PtCuLa4Ra2O10 in Cmmm, #65 was studied in r²SCAN+U, where its formation energy per atom equals -2.9 eV per atom.
Na2Ga2Te3 in C2/m was studied in r²SCAN+rVV10, where its formation energy per atom equals -0.7 eV per atom.